We ran AM05 on AgCo2Nb [Pm-3m] and found that its calculated energy band gap is 0.00 eV.